Simulation summary

| Crystal | Symmetry | Case | Functional | Remark | γ_surf [J m⁻²] |
|---|---|---|---|---|---|
| Mn2B | I4/mcm | (101)-oriented surface, 8.0 Å film | BLYP | doubtful: it includes the strain energy of another functional's geometry | 2.9 |
| Li3Ga2 | R-3m | (0001) surface, 9.2 Å film | PET-OMAD-S (machine-learned potential) | - | 1.8 |
| Ni4Pd | R-3m | (10-11)-oriented surface, 4.5 Å film | MACE-MPA-0 (machine-learned potential) | - | 1.9 |
| InScN2 | P3m1 | (11-20) surface, 7.1 Å film | DFT (PBE) | doubtful: it includes the strain energy of another functional's geometry | 1.5 |
| Zn2Ti3O8 | R-3m | (0001) surface, 4.7 Å film | DFT (PBEsol) | - | 0.4 |
| CuAl | R-3m | (11-20) surface, 8.2 Å film | WC | doubtful: it includes the strain energy of another functional's geometry | 1.3 |
| B2 WMo | Pm-3m | (110) surface, 17.8 Å film | EAM (force field) | - | 2.4 |
| PbInTe2 | P4/mmm | (110)-oriented surface, 9.5 Å film | PET-OMat-S (machine-learned potential) | - | 0.2 |